First-principles data

Li2(OH)I [Pnma]; DFT-r2SCAN; isochoric specific heat at 298 K: 0.571 J/(g K)
BaCaMgBi$_{2}$ [Cmc2$_{1}$]; r2SCAN+rVV10; isochoric specific heat at 298 K: 0.195 J/(g K)
NiRuF$_{6}$ [R$\bar{3}$]; r2SCAN+U; isochoric specific heat at 298 K: 0.595 J/(g K)
AuPO4 [C2/c]; DFT-r2SCAN; isochoric specific heat at 298 K: 0.333 J/(g K)
Ho$_{2}$Te$_{4}$O$_{11}$ [C2/c]; DFT-r2SCAN; isochoric specific heat at 298 K: 0.328 J/(g K)
geikielite (MgTiO3) [R-3]; DFT-r2SCAN; isochoric specific heat at 298 K: 0.754 J/(g K)
indium phosphate [I4$_{1}$/amd]; DFT-r2SCAN; isochoric specific heat at 298 K: 0.475 J/(g K)
CsRbWS$_{4}$ [P2$_{1}$/m]; r2SCAN+rVV10; isochoric specific heat at 298 K: 0.301 J/(g K)